Computed values

When Ca<sub>4</sub>Cu<sub>3</sub>Ga [Pm] is calculated with r2SCAN, the net magnetic moment is 0.00 μB/atom.

When Ti9Ge2N8 [P63/mmc] is calculated with r2SCAN, the net magnetic moment is 0.00 μB/atom.

We ran r2SCAN+rVV10 on MgInSi<sub>2</sub>Te<sub>6</sub> [R3] and found that its net magnetic moment is 0.00 μB/atom.

When CdZn7Se8 [F-43m] is calculated with r2SCAN, the net magnetic moment is 0.00 μB/atom.

We ran r2SCAN on LiMg<sub>3</sub>V<sub>3</sub>O<sub>7</sub> [R3] and found that its net magnetic moment is 0.00 μB/atom.

When Tl<sub>2</sub>CeO<sub>3</sub> [C2/m] is calculated with r2SCAN, the net magnetic moment is 0.00 μB/atom.

When Ta<sub>8</sub>Re<sub>4</sub>Au<sub>3</sub> [I4/mmm] is calculated with r2SCAN, the net magnetic moment is 0.00 μB/atom.

When YP<sub>3</sub>O<sub>9</sub> [C222<sub>1</sub>] is calculated with r2SCAN, the net magnetic moment is 0.00 μB/atom.

When Na<sub>2</sub>Si<sub>2</sub>O<sub>5</sub> [P2<sub>1</sub>/c] is calculated with r2SCAN, the net magnetic moment is 0.00 μB/atom.

When CsTa5W10SnSb2 [C2/m] is calculated with r2SCAN+rVV10, the net magnetic moment is 0.00 μB/atom.

We ran r2SCAN+rVV10 on Ra<sub>6</sub>AgS<sub>5</sub> [P-3m1] and found that its net magnetic moment is 0.00 μB/atom.

When Hg<sub>2</sub>SO<sub>3</sub>F<sub>4</sub> [P2<sub>1</sub>] is calculated with HSE06+D3, the net magnetic moment is 0.00 μB/atom.

When Ni4Th3O4 [I4/mmm] is calculated with r2SCAN (remark: the magnetic order is undecided), the net magnetic moment is 0.06 μB/atom.

When Ge<sub>3</sub>MoTe<sub>3</sub>O<sub>2</sub>F<sub>16</sub> [C2] is calculated with r2SCAN+D4, the net magnetic moment is 0.00 μB/atom.

We ran r2SCAN on MgGa2Te4 [I-4] and found that its net magnetic moment is 0.00 μB/atom.

We ran r2SCAN+U on LiMnPO4 [Cmcm] and found that its net magnetic moment is 0.00 μB/atom.

When CsAg<sub>2</sub>VSeS<sub>3</sub> [C2] is calculated with r2SCAN+rVV10, the net magnetic moment is 0.00 μB/atom.

When AlGeTe [P3m1] is calculated with r2SCAN+rVV10, the net magnetic moment is 0.00 μB/atom.

When Sn2Si5O12 [I-42m] is calculated with r2SCAN, the net magnetic moment is 0.00 μB/atom.

We ran r2SCAN on Cs<sub>2</sub>Pt<sub>3</sub>Ge<sub>3</sub> [Cmcm] and found that its net magnetic moment is 0.00 μB/atom.

We ran r2SCAN on Gd1 Na1 O48 V16 Zn6 [P1] (remark: the magnetic order is undecided) and found that its net magnetic moment is 0.10 μB/atom.

We ran HSEsol on Zn8Ga4TaSb3N16 [P1] and found that its net magnetic moment is 0.00 μB/atom.

When ScZr<sub>3</sub>C<sub>3</sub> [Cm] is calculated with r2SCAN+rVV10, the net magnetic moment is 0.00 μB/atom.

When KLuO2 [R-3m] is calculated with r2SCAN, the net magnetic moment is 0.00 μB/atom.